Computed values

As replacing Al in zinc-blende AlP (with the pure elements as reservoirs) was studied in r²SCAN with HSE06 band edges (remark: not checked against measurements), where its defect formation energy at mid-gap equals 2.85 eV and its most stable charge state with the Fermi level at midgap equals 1 e. Within HSE, interstitial Na in alpha-quartz GeO2 in P3121 (with the pure elements as reservoirs) (remark: a lower state may be missing; not checked against measurements) is found to have a defect formation energy at mid-gap of -2.23 eV, a most stable charge state with the Fermi level at midgap of 1 e and a formation energy at the VBM for charge state +1 of -5.16 eV. Within rev-vdW-DF2 with HSE06 band edges, Hf replacing B in c-BN (with the pure elements as reservoirs) (remark: not converged with the cell's size; not checked against measurements) is found to have a defect formation energy at mid-gap of 8.45 eV and a most stable charge state with the Fermi level at midgap of 1 e. Within HSE, Na on Ca's site in CaF2 in Fm-3m (with the pure elements as reservoirs) (remark: a lower state may be missing; not checked against measurements) is found to have a defect formation energy at mid-gap of 4.17 eV, a most stable charge state with the Fermi level at midgap of -1 e, a formation energy at the VBM for charge state +1 of 7.04 eV, a formation energy at the VBM for charge state 0 of 7.65 eV and a formation energy at the VBM for charge state -1 of 8.89 eV. Within r²SCAN with HSE06 band edges, Ag on Ga's site in α-Ga2O3 in R-3c (with the pure elements as reservoirs) (remark: not checked against measurements) is found to have a defect formation energy at mid-gap of 6.25 eV and a most stable charge state with the Fermi level at midgap of 0.00 e. Interstitial B in wurtzite CdS in P63mc (with the pure elements as reservoirs) was studied in r²SCAN+rVV10 with HSE06 band edges (remark: a lower state may be missing; an unsure finite-size correction; not checked against measurements), where its defect formation energy at mid-gap equals 2.50 eV and its most stable charge state with the Fermi level at midgap equals 3 e. B on O's site in monoclinic ZrO2 in P21/c (on the 4e site with 3 Zr + 1 O neighbours at a mean 2.21 Å, with the pure elements as reservoirs) was studied in r²SCAN with HSE06 band edges (remark: an unsure finite-size correction; not checked against measurements), where its defect formation energy at mid-gap equals 3.66 eV and its most stable charge state with the Fermi level at midgap equals 5 e. Y replacing Zn in zinc indium gallium oxide ZnInGaO4 in R3m (with the pure elements as reservoirs) was studied in r²SCAN with HSE06 band edges (remark: not checked against measurements), where its defect formation energy at mid-gap equals -5.50 eV and its most stable charge state with the Fermi level at midgap equals 1 e. Within rev-vdW-DF2 with HSE06 band edges, Na at an interstitial site in tetragonal PbTiO3 in P4mm (with the pure elements as reservoirs) (remark: a lower state may be missing; not checked against measurements) is found to have a defect formation energy at mid-gap of 0.64 eV and a most stable charge state with the Fermi level at midgap of 1 e. Within rev-vdW-DF2 with HSE06 band edges, Ni on Al's site in In3AlAs4 in P-43m (an ordered alloy, with the pure elements as reservoirs) (remark: not checked against measurements) is found to have a defect formation energy at mid-gap of 2.05 eV and a most stable charge state with the Fermi level at midgap of 0.00 e. Li replacing Ti in rutile TiO2 (with the pure elements as reservoirs) was studied in rev-vdW-DF2 with HSE06 band edges (remark: not checked against measurements), where its defect formation energy at mid-gap equals 5.22 eV and its most stable charge state with the Fermi level at midgap equals -3 e. Within r²SCAN with HSE06 band edges, Zr replacing C in 3C-SiC (with the pure elements as reservoirs) (remark: not converged with the cell's size; not checked against measurements) is found to have a defect formation energy at mid-gap of 8.29 eV and a most stable charge state with the Fermi level at midgap of 2 e. Within HSE, F at an interstitial site in ordered GeSe0.75S0.25 in P-1 (an ordered alloy, with the pure elements as reservoirs) (remark: a lower state may be missing; not checked against measurements) is found to have a defect formation energy at mid-gap of -2.26 eV, a most stable charge state with the Fermi level at midgap of 1 e, a formation energy at the VBM for charge state +1 of -3.00 eV and a formation energy at the VBM for charge state -1 of -1.13 eV. Pb replacing Sn in inverse spinel Zn2SnO4 in P4_122 (with the pure elements as reservoirs) was studied in rev-vdW-DF2 with HSE06 band edges (remark: not checked against measurements), where its defect formation energy at mid-gap equals 2.77 eV and its most stable charge state with the Fermi level at midgap equals 0.00 e. Sb on As's site in α-As2Te3 in C2/m (on the 4i site with 3 Te neighbours at a mean 2.67 Å, with the pure elements as reservoirs) was studied in HSE (remark: not checked against measurements), where its defect formation energy at mid-gap equals -0.34 eV, its most stable charge state with the Fermi level at midgap equals 0.00 e and its formation energy at the VBM for charge state 0 equals -0.34 eV. Cu at an interstitial site in o-HfO2 in Pca2_1 (with the pure elements as reservoirs) was studied in rev-vdW-DF2 with HSE06 band edges (remark: a lower state may be missing; not checked against measurements), where its defect formation energy at mid-gap equals 3.66 eV and its most stable charge state with the Fermi level at midgap equals 1 e.